Computed values

1. cubic AuFr [Pm-3m]: r2SCAN meta-GGA splitting of the top two valence bands 1.69 eV
2. cubic RuCoP [F-43m]: HSE06 hybrid DFT maximum absolute site-projected moment within Co spheres 1.36 Bohr magnetons
3. orthorhombic Sc4SeS3 [Cmmm]: r2SCAN meta-GGA C44 33.8 GPa, C55 98.3 GPa, C66 38.7 GPa
4. orthorhombic CaB2Se6 [Cmce]: HSE06 hybrid DFT calculated energy gap 2.24 eV